Simulation summary

r²SCAN with hybrid band edges run on amorphous Sc1O1.29N0.14 on Si (remark: a learned potential made the glass; this method failed its lab check) finished: conduction band offset (Sc₁O₁.₂₉N₀.₁₄ minus Si) = 1.734 eV, valence band offset (barrier for holes from Si into Sc₁O₁.₂₉N₀.₁₄) = 2.204 eV